We ran GGA-PBEsol on Mg₂O₆SiSn (R3) and found that its signed birefringence (nε − nω) is -0.107.
We ran DFT-LDA on Se₂Sr₃Te (P-3m1) and found that its theoretical energy band gap is 1.5 eV.
We ran DD-PBE0 on F₂H₄P₂Sn (C2/m) (biaxially strained by -2% in the (001) plane) and found that its theoretical energy band gap is 3.0 eV.
We ran HSE12s+SOC on AgCu₅ (R32) and found that its N(E) within ~0.2 eV of EF is 0.234 states/eV per atom.